Calculated properties

Compound & Space group & Case & Method & Result \\
\hline
Rb5H3Cl2 & C2/m & - & HSE06 hybrid DFT & computed bandgap 4.10 eV \\
Y$_{3}$TiGa$_{12}$ & P4/mmm, no. 123 & neutral titanium on the yttrium site (site 1 of 2), cell size N$_{atoms}$ = 32 & HSE06 hybrid DFT & near-Fermi-level density of states (DOS, window half-width ≈ 0.4 eV) 0.354 states/eV per atom \\
GeAs$_{2}$ & Pbam, no. 55 & 2D sheet, 1-layer-thick film & r2SCAN+D3(BJ) & energy of cleavage 0.37 J/m^2 \\
Cd$_{6}$S$_{5}$Se & P2/m, no. 10 & bromine atom occupying a sulfur lattice site (site 3 of 3), 1 of 10 replaced & MACE-MPA-0 (machine-learned potential) & ΔE$_{sub}$ -0.58 eV \\
GeSb2Te4 & R-3m & I substituting for Te (next to 3 Ge and 3 Te), 1 in 16 & MACE-MPA-0 (machine-learned potential) & ΔE$_{sub}$ -0.51 eV \\
Mg3SnSTe2Se & Cm & - & DFT (PBEsol) & threshold energy for strong absorption (10 per micrometer) 1.726 eV; reflectance R at λ = 589 nm 40.79 %; refractive index at a wavelength of 589 nm 3.965; optical extinction coefficient at a wavelength of 589 nm 1.461; refractive index at a wavelength of 193 nm 1.544; optical extinction coefficient at a wavelength of 193 nm 2.442 \\
V$_{7}$Rh (100) & I4/mmm, no. 139 & slab thickness = 10.4 Å & r2SCAN+SOC & near-Fermi-level density of states (DOS, window half-width ≈ 0.2 eV) 0.943 states/eV per atom \\
LaCoN3 & P-1 & (100) surface, 8.1 Å film & HISS+SOC & CBM depth below vacuum 1.58 eV \\